DFT-r2SCAN predicts that CaGa2SiO6 (space group C2/c, #15) has a closest Si–O contact distance of 1.61 Å, a closest Ga–O contact distance of 1.82 Å and a closest Ca–O contact distance of 2.32 Å. DFT-r2SCAN gives Sr2Pt4Zn3Ga (space group P-4m2, #115) a closest Pt–Zn contact distance of 2.53 Å, a closest Pt–Ga contact distance of 2.54 Å and a closest Sr–Zn contact distance of 3.27 Å. DFT-r2SCAN predicts that BaLa3Au4 (space group Pm, #6) has an Au–Au nearest-neighbor distance of 3.07 Å, a closest La–Au contact distance of 3.13 Å and a closest Ba–Au contact distance of 3.21 Å. DFT-r2SCAN predicts that Mg8Ir2Bi3 (space group Cmmm, #65) has a closest Mg–Ir contact distance of 2.67 Å, a Mg–Mg nearest-neighbor distance of 2.70 Å and a closest Mg–Bi contact distance of 2.92 Å. DFT-r2SCAN predicts that Ce4Si2O7Se3 (space group I4_1/amd, #141) has a closest Si–O contact distance of 1.63 Å, a closest Ce–O contact distance of 2.40 Å and a closest Ce–Se contact distance of 2.97 Å. DFT-r2SCAN predicts that Ca2Cu2Au (space group C2/m, #12) has a Cu–Cu nearest-neighbor distance of 2.39 Å, a closest Cu–Au contact distance of 2.59 Å and a closest Ca–Cu contact distance of 2.97 Å. DFT-r2SCAN predicts that Pd5Sn2 (space group Cccm) has a closest Pd–Sn contact distance of 2.66 Å. DFT-r2SCAN gives ZrTa2Mo (space group Immm, #71) a closest Ta–Mo contact distance of 2.73 Å and a closest Zr–Mo contact distance of 2.89 Å.